an N vacancy near the interface of Al2SiO5 on GaN(0001), 0.8 Å into the GaN from interface 2, the N face, (000-1), of GaN against Al2SiO5, at a site bonded to 3 Ga + 1 Si
functional: HISS
remark: one site in one model; shallow levels aren't counted; includes a wider rearrangement of the stack
stable charge with the Fermi level at the VBM of GaN: 3 e
stable charge with the Fermi level at the CBM of GaN: 0.00 e

Fe on Ga's site with added H near the interface of SiO2 on the polar faces of GaN, 3.2 Å into the GaN from interface 1, the Ga face, (0001), of GaN against SiO2
functional: DFT-HSE06
remark: one site in one model; shallow levels aren't counted; its depth differs with its charge
stable charge with the Fermi level at the VBM of GaN: 1 e
stable charge with the Fermi level at the CBM of GaN: 0.00 e